First-principles data

Formula & Space group & Theory & Result \\
\hline
La$_{3}$Ru$_{2}$Ga$_{4}$ & C2/m & r²SCAN & distance between the nearest ruthenium and gallium atoms 2.47 angstrom; distance between the nearest lanthanum and ruthenium atoms 2.94 angstrom; distance between the nearest lanthanum and gallium atoms 3.22 angstrom \\
NaIF4 & I4/mcm & r²SCAN & distance between the nearest iodine and fluorine atoms 2.05 angstrom; distance between the nearest sodium and fluorine atoms 2.51 angstrom \\
Hg$_{2}$P$_{2}$O$_{7}$·2H$_{2}$O & P$\bar{1}$ & r²SCAN & distance between the nearest hydrogen and oxygen atoms 0.98 angstrom; distance between the nearest phosphorus and oxygen atoms 1.50 angstrom; distance between the nearest mercury and oxygen atoms 2.16 angstrom \\
Ti$_{4}$Ge$_{2}$CO & P$\bar{3}$m1 & r²SCAN & distance between the nearest titanium and carbon atoms 2.10 angstrom; distance between the nearest titanium and oxygen atoms 2.16 angstrom; distance between the nearest titanium and germanium atoms 2.68 angstrom \\
K$_{3}$Na$_{3}$CdCl$_{8}$ & R$\bar{3}$m & r²SCAN+rVV10 & distance between the nearest cadmium and chlorine atoms 2.66 angstrom; distance between the nearest sodium and chlorine atoms 2.81 angstrom; distance between the nearest potassium and chlorine atoms 3.07 angstrom \\
K$_{4}$PbPu$_{3}$O$_{12}$ & Im$\bar{3}$m & r²SCAN & distance between the nearest plutonium and oxygen atoms 1.90 angstrom; distance between the nearest lead and oxygen atoms 2.41 angstrom; distance between the nearest potassium and oxygen atoms 3.05 angstrom \\
Na$_{2}$TiV$_{2}$O$_{6}$ & C2/m & r²SCAN+U & distance between the nearest titanium and oxygen atoms 1.98 angstrom; distance between the nearest vanadium and oxygen atoms 1.99 angstrom; distance between the nearest sodium and oxygen atoms 2.39 angstrom \\
Ba$_{12}$CaAg$_{6}$ & Im$\bar{3}$ & r²SCAN & nearest-neighbour Ag–Ag distance 2.83 angstrom; distance between the nearest barium and silver atoms 3.34 angstrom; distance between the nearest barium and calcium atoms 4.39 angstrom \\